At the r2SCAN+rVV10//rev-vdW-DF2 level, cyclo-C(CH$_2$CH$_3$)(Si)CHCHCHCH/CoSi$_2$(110) (Co/Si termination) (remark: the same calculation in rev-vdW-DF2 missed its lab check) shows a ΔE$_f$ (vs. CH$_4$(g), SiH$_4$(g), H$_2$(g)) of 6.57 eV.
According to HSE06, H interstitial close to the Ge(110)/GeO$_2$ interface (7.7 Å into the Ge from interface 1, bonded to 2 Ge at charge +1, bonded to 1 Ge at charge -1, Fermi level at the VBM of Ge, against H2 molecules) (remark: one site in one model; not checked against measurements) has a defect formation energy in charge state +1 of 1.26 eV and a defect formation energy in charge state 0 of 1.93 eV.
At the rev-vdW-DF2 level, single H atom on the Ru(0001) surface bearing 1.9 MeC(NMe)2 per nm² (1.59 nm² cell, Me-amd: N,N'-dimethylacetamidinate) (remark: this method missed its lab check on clean surfaces) shows an E$_{form}$ (ref. H$_2$(g)) of -0.53 eV.
According to HISS, Ge on Si's site near the interface of SiO2 on Si0.75Ge0.25(001) strained to Si (2.2 Å into the amorphous SiO2 from interface 1, at a site bonded to 4 O, Fermi level at the VBM of Si0.75Ge0.25, against Ge and Si) (remark: one site in one model; not checked against measurements) has a defect formation energy in charge state 0 of 3.87 eV.
According to HISS, N_O point defect close to the interface of amorphous SiO$_2$ on amorphous InGaZnO$_4$ (0.8 Å into the amorphous InGaZnO4 from interface 1, at a site bonded to 1 Ga + 1 In + 1 Si, Fermi level at the VBM of amorphous InGaZnO4, against N2 molecules and O2 molecules) (remark: one site in one model; includes a wider rearrangement of the stack; not checked against measurements) has a defect formation energy in charge state +1 of 2.60 eV.
At the HISS level, V_Ga close to the coherent Al$_{0.5}$Ga$_{0.5}$N/GaN(0001) heterointerface, Al$_{0.5}$Ga$_{0.5}$N strained to GaN (1.0 Å into the GaN from interface 1, the Ga face, (0001), of GaN against Al0.5Ga0.5N, at a site bonded to 4 N, Fermi level at the VBM of GaN, against α-Ga) (remark: one site in one model; a broken-symmetry spin state; a hybrid's energy for a metal is a doubtful reference; not checked against measurements) shows a defect formation energy in charge state +1 of 6.69 eV.
According to HSE06, O_i point defect near the interface of a-HfO$_2$ on a-InGa$_3$Zn$_2$O$_8$ (1.0 Å into the amorphous InGa3Zn2O8 from interface 2, bonded to 1 Hf + 1 In + 2 O at charge +2, bonded to 2 Hf + 1 In at charge -2, Fermi level at the VBM of amorphous InGa3Zn2O8, against O2 molecules) (remark: one site in one model; the defect moves or rebonds away from this site; not checked against measurements) has a defect formation energy in charge state -1 of 3.39 eV.
According to rev-vdW-DF2, the CH$_2$CHCH$_2$ adsorbate on the IrAl(110) slab with mixed Al–Ir termination and a pre-existing Al adlayer of 3.9 atoms/nm² (1.02 nm² cell) (remark: this method missed its lab check on clean surfaces) has an E$_f$ (vs. CH$_4$(g), H$_2$(g)) of 1.56 eV and an adsorption energy relative to that on the clean surface (positive = destabilized) of -0.36 eV.
According to r2SCAN+rVV10//rev-vdW-DF2, Ni(cyclo[CCHCHCHCH])(NO) adsorbed on Al-terminated NiAl(100) (remark: the same calculation in rev-vdW-DF2 missed its lab check; an adsorbate's ring lies on the surface, and has nearly left its metal; some starts fell apart, so it may be short-lived) has a ΔE$_f$ (vs. Ni(s), CH$_4$(g), NH$_3$(g), H$_2$O(g), H$_2$(g)) of 6.51 eV.
According to HSE06, Hf_Si near the o-Hf$_{0.5}$Zr$_{0.5}$O$_2$(100)/a-SiO$_2$ interface (2.1 Å into the amorphous SiO2 from interface 2, at a site bonded to 4 O, Fermi level at the VBM of orthorhombic Hf0.5Zr0.5O2, against hcp Hf and Si) (remark: one site in one model; includes a wider rearrangement of the stack; not converged with the cell's size; a hybrid's energy for a metal is a doubtful reference; not checked against measurements) has a defect formation energy in charge state +1 of -2.48 eV and a defect formation energy in charge state 0 of -0.81 eV.
At the r²SCAN level, F on O's site in amorphous Ga-Zn oxide (Ga:Zn = 1:2) (at an O site originally bonded to Ga at 1.77 Å, Zn at 1.90 Å, Zn at 1.96 Å, Fermi level at the conduction band minimum, against ½F2 and ½O2) (remark: a learned potential made the glass; not checked against measurements; one site in one model) shows a formation energy in charge state +1 of -0.77 eV.
At the r²SCAN level, chlorine interstitial (Cl_i) in a-In-Ga-Zn-O with In:Ga:Zn = 4:2:3 (at a site where it rests at charge -1 as a chloride ion, with Cl bonded to Zn at 2.62 Å, In at 2.71 Å, Zn at 2.78 Å, In at 2.82 Å, In at 2.82 Å, Fermi level at the conduction band minimum, against ½Cl2) (remark: a learned potential made the glass; not checked against measurements; one site in one model; includes a lasting rearrangement of the glass) shows a formation energy in charge state -1 of -1.50 eV.